Calculated properties

Fr3PaS4 (Cmmm)
functional: r2SCAN+rVV10
average QTAIM atomic volume of Fr: 44.3 Å^3
average QTAIM atomic volume of Pa: 19.8 Å^3
average QTAIM atomic volume of S: 34.5 Å^3

Co5GaAl4 (P4/mmm, tetragonal)
functional: r²SCAN
average QTAIM atomic volume of Co: 16.6 Å^3
average QTAIM atomic volume of Ga: 11.4 Å^3
average QTAIM atomic volume of Al: 5.0 Å^3

Sc4Fe2In5 (P2/m, monoclinic)
functional: r²SCAN
average QTAIM atomic volume of Sc: 12.3 Å^3
average QTAIM atomic volume of Fe: 19.7 Å^3
average QTAIM atomic volume of In: 28.1 Å^3

C11H16N4O (P-1, triclinic)
functional: r2SCAN+rVV10
average QTAIM atomic volume of C: 9.2 Å^3
average QTAIM atomic volume of H: 5.9 Å^3
average QTAIM atomic volume of O: 16.1 Å^3
average QTAIM atomic volume of N: 11.7 Å^3

Ag3ScCl6 (R-3, rhombohedral)
functional: r²SCAN
average QTAIM atomic volume of Ag: 20.4 Å^3
average QTAIM atomic volume of Sc: 9.7 Å^3
average QTAIM atomic volume of Cl: 27.6 Å^3

LaPd2Au10 (Fmmm, orthorhombic)
functional: r²SCAN
average QTAIM atomic volume of La: 20.9 Å^3
average QTAIM atomic volume of Pd: 15.6 Å^3
average QTAIM atomic volume of Au: 19.3 Å^3

CaLa3GaSi3 (Pmm2, orthorhombic)
functional: r²SCAN
average QTAIM atomic volume of Ca: 15.5 Å^3
average QTAIM atomic volume of La: 25.8 Å^3
average QTAIM atomic volume of Ga: 31.0 Å^3
average QTAIM atomic volume of Si: 28.0 Å^3

Ca2MnAs2 (Ibam)
functional: r²SCAN
average QTAIM atomic volume of Ca: 14.9 Å^3
average QTAIM atomic volume of Mn: 14.0 Å^3
average QTAIM atomic volume of As: 38.2 Å^3

GaRh5S8 (F-43m, cubic)
functional: r²SCAN
average QTAIM atomic volume of Ga: 13.7 Å^3
average QTAIM atomic volume of Rh: 15.1 Å^3
average QTAIM atomic volume of S: 19.3 Å^3

LiAg3Ru2O6 (C2/m, monoclinic)
functional: r²SCAN
average QTAIM atomic volume of Li: 2.9 Å^3
average QTAIM atomic volume of Ag: 18.0 Å^3
average QTAIM atomic volume of Ru: 10.5 Å^3
average QTAIM atomic volume of O: 11.5 Å^3

HfRhPtAu (I-4m2, tetragonal)
functional: r²SCAN
average QTAIM atomic volume of Hf: 12.0 Å^3
average QTAIM atomic volume of Rh: 16.5 Å^3
average QTAIM atomic volume of Pt: 18.9 Å^3
average QTAIM atomic volume of Au: 17.9 Å^3

Sr3Rh7B2 (R-3m, rhombohedral)
functional: r²SCAN
average QTAIM atomic volume of Sr: 16.7 Å^3
average QTAIM atomic volume of Rh: 19.1 Å^3
average QTAIM atomic volume of B: 7.3 Å^3